{"compound": "Pd2CaAs2", "space_group": "I4/mmm, #139", "system": "neutral Pd vacancy defect, 25-atom cell, from the pure elements", "method": "PET-MAD-S 1.6 (machine-learned potential)", "formation enthalpy [eV]": 0.41}